CVMo (P2/m) by HSEsol -> density of electronic states g(E) within roughly 0.4 eV on either side of the Fermi level 0.378 states/eV per atom, highest phonon frequency at q = 0 for the cell used in the calculation 780.9 cm^-1, enthalpy of mixing ΔH_mix from the P3̄m1 end members CV₂ and CMo₂ -17.82 meV per atom